CrTi2O5 [P-1], temperature: 600, mass of: Ti, mass: 125.0 | Boltzmann equation in r²SCAN+U, with Ti's mass set to 125 (remark: without scattering by spins) | κ_lat,b(600 K) from r²SCAN+U BTE calculations with the mass of one atomic species changed: 5.46 W/(m K) | r²SCAN+U Boltzmann transport lattice thermal conductivity κ_lat along c at 600 K with one element assigned a different mass: 5.52 W/(m K)